Computed values

When a (001) slab of FeCr₂S₄ (#12) (d_slab = 15.3 Å) is calculated with r²SCAN, the mean NN distance is 2.269 Å, the film thickness (nucleus to nucleus) is 15.63 Å and the shortest interatomic contact is 2.221 Å. When a (100) slab of LaNiAs₂ (#129) (d_slab = 9.9 Å) is calculated with r²SCAN, the mean NN distance is 2.596 Å, the film thickness (nucleus to nucleus) is 8.277 Å and the shortest interatomic contact is 2.237 Å. When a (110) film of TiFe2Rh (about 8 Å thick, with Os for the outermost Fe) is calculated with GGA-PBEsol, the mean NN distance is 2.487 Å, the vertical distance between the top and bottom atoms is 6.978 Å and the nearest-neighbor distance between a substituted site and the rest of the film is 2.455 Å. When a (101̄0) slab of Pt₂AuSn₆ (#162) (d_slab = 17.3 Å) is calculated with r²SCAN, the mean NN distance is 2.647 Å, the film thickness (nucleus to nucleus) is 15.35 Å and the shortest interatomic contact is 2.586 Å. When a (010) slab of Rh₄NiZn (#12) (d_slab = 11.8 Å) is calculated with r²SCAN, the mean NN distance is 2.554 Å, the film thickness (nucleus to nucleus) is 10.36 Å and the shortest interatomic contact is 2.508 Å. We ran GGA-PBEsol on a (001) slab of InSeO₃F (#2) (d_slab = 13.1 Å) and found that its mean NN distance is 1.855 Å, its film thickness (nucleus to nucleus) is 12.08 Å and its shortest interatomic contact is 1.694 Å. We ran r²SCAN on a (101̄1) slab of RuCu₂Al₆ (#164) (d_slab = 9.9 Å) and found that its mean NN distance is 2.439 Å, its film thickness (nucleus to nucleus) is 9.047 Å and its shortest interatomic contact is 2.376 Å. We ran GGA-PBEsol on a (100) slab of TiMn₂Ga₅ (#139) (d_slab = 9.5 Å) and found that its mean NN distance is 2.565 Å, its film thickness (nucleus to nucleus) is 7.962 Å and its shortest interatomic contact is 2.484 Å. When a slab cut parallel to the (101̄1) plane of Y₄Rh₂Au (~12 Å thick, indexed on the ordered crystal's axes, outermost Y replaced by La) is calculated with GGA-PBEsol, the mean NN distance is 2.793 Å, the vertical distance between the top and bottom atoms is 11.72 Å and the nearest-neighbor distance between a substituted site and the rest of the film is 2.551 Å. We ran GGA-PBEsol on a (010) slab of RbK₂SnSb₃ (#8) (d_slab = 6.5 Å) and found that its mean NN distance is 3.152 Å, its film thickness (nucleus to nucleus) is 5.316 Å and its shortest interatomic contact is 2.750 Å. When a (110) slab of CrCoB (#69) (d_slab = 5.3 Å) is calculated with r²SCAN (remark: doubtful), the mean NN distance is 2.065 Å, the film thickness (nucleus to nucleus) is 4.890 Å and the shortest interatomic contact is 1.965 Å. When a (100) slab of Nb₄Au (#12) (d_slab = 6.7 Å) is calculated with r²SCAN, the mean NN distance is 2.744 Å, the film thickness (nucleus to nucleus) is 5.393 Å and the shortest interatomic contact is 2.744 Å.